DFT results

Compound	System	Theory	Remark	Result
interstitial O in amorphous InGaZnO4	at a site where it rests at charge 0 as a peroxide ion, with O bonded to Zn at 1.97 Å, Zn at 2.02 Å, In at 2.52 Å, and O bonded to Ga at 1.92 Å, In at 2.23 Å	HSE06	a learned potential made the glass; not checked against measurements, and a related check on crystals missed; a single hole may be bound too weakly; one site in one model; a lower form of another sort isn't counted	trap depth Ec − Et (0/-) 0.32 eV; trap depth Ec − Et (-/2-) 1.29 eV; trap level Et − Ev (0/-) 2.16 eV; trap level Et − Ev (-/2-) 1.19 eV
interstitial hydrogen in amorphous indium zinc oxide (In:Zn = 5:1)	174-atom model no. 2	r2SCAN	a learned potential made the glass; not checked against measurements; the RPA puts such levels lower in energy; the trap may ionise in a larger cell	EC − ε(+1/-1) with each charge state at its lowest-energy site -1.19 eV
a-In-Ga-Zn-O (In:Ga:Zn = 5:1:6) containing an O_i defect	site relaxing to an O–O peroxide dimer in the 0 charge state, with neighbors Ga at 1.88 Å and Zn at 1.98 Å on one end, two Zn at 1.98 and 2.01 Å on the other	DD-PBE0	a learned potential made the glass; not checked against measurements, and a related check on crystals missed; a single hole may be bound too weakly; one site in one model; includes a lasting rearrangement of the glass	trap depth Ec − Et (0/-) 0.51 eV; trap depth Ec − Et (-/2-) 1.45 eV; trap level Et − Ev (0/-) 2.31 eV; trap level Et − Ev (-/2-) 1.37 eV
fluorine-on-oxygen substitutional defect in amorphous indium-gallium-zinc oxide (In:Ga:Zn molar ratio of 2:1:1)	oxygen site, original nearest neighbors: Zn 1.98 Å, In 2.07 Å, In 2.15 Å, In 2.28 Å	r2SCAN	a learned potential made the glass; not checked against measurements; one site in one model; in a larger cell the conduction band may take its electrons	trap depth Ec − Et (+/-) -0.68 eV
an interstitial O2 molecule in amorphous Ga-Zn oxide (Ga:Zn = 2:1)	at a site beside a void where it rests at charge 0 as a triplet O2 molecule, with O bonded to Zn at 2.44 Å, and O bonded to no metal	HSE06 (relaxed in HSE06)	a learned potential made the glass; not checked against measurements, and a related check on crystals missed; one site in one model	trap depth Ec − Et (0/2-) 0.83 eV; trap depth Ec − Et (0/-) 0.94 eV; trap depth Ec − Et (-/2-) 0.72 eV
O-site N in amorphous In-Ga mixed oxide ([In]:[Ga] = 2:1)	O site, original bond lengths 1.90 Å (Ga), 2.03 Å (In), 2.18 Å (In)	HSE06	a learned potential made the glass; not checked against measurements, and a related check on crystals missed; the RPA puts such levels lower in energy; one site in one model	trap depth Ec − Et (+/-) 0.09 eV
interstitial hydrogen in amorphous gallium zinc oxide (Ga:Zn = 5:1)	mean of the values at the individual sites	HSE06	a learned potential made the glass; not checked against measurements; the RPA puts such levels lower in energy	position of the (+1/-1) defect level below the bottom of the conduction band (hydride centres only in the -1 state) -0.27 eV
self-trapped holes (a peroxide at charge +2) in amorphous In-Ga oxide (In:Ga = 1:5)	on atoms within a few Å of an O site at the top of the valence band, originally bonded to Ga at 1.84 Å, Ga at 1.89 Å, Ga at 1.95 Å	HSE06	a learned potential made the glass; not checked against measurements, and a related check on crystals missed; one site in one model	trap depth Ec − Et (2+/0) 2.00 eV; trap level Et − Ev (2+/0) 1.14 eV
chlorine-on-oxygen substitutional defect in amorphous indium-gallium-zinc oxide (In:Ga:Zn molar ratio of 3:2:1)	mean of the values at the individual sites	HISS	a learned potential made the glass; not checked against measurements; some of its traps are shallow in r2SCAN, and may ionise in a larger cell	trap depth Ec − Et (+/-) -0.69 eV
self-trapped-hole peroxide state (q = +2) in a-In-Ga-Zn-O with In:Ga:Zn = 2:3:1	on atoms within a few Å of an O site at the VBM, initially bonded to Ga (1.90 Å), Zn (1.96 Å) and In (2.09 Å)	r2SCAN	a learned potential made the glass; not checked against measurements, and a related check on crystals missed; one site in one model	trap depth Ec − Et (2+/0) 1.58 eV; trap level Et − Ev (2+/0) 0.10 eV
self-trapped hole center in a-Ga₂O₃ (peroxide configuration, q = +2)	on atoms within a few Å of an O site at the top of the valence band, originally bonded to Ga at 1.78 Å, Ga at 1.78 Å	r2SCAN	a learned potential made the glass; not checked against measurements, and a related check on crystals missed; one site in one model	trap depth Ec − Et (2+/0) 2.44 eV; trap level Et − Ev (2+/0) 0.06 eV
interstitial O₂ molecule in a-InZnO with In:Zn = 2:1	at a site beside a void where it rests at charge 0 as a triplet O2 molecule, with O bonded to Zn at 2.20 Å, and O bonded to Zn at 2.22 Å	DD-PBE0	a learned potential made the glass; not checked against measurements, and a related check on crystals missed; one site in one model	trap depth Ec − Et (0/2-) 1.05 eV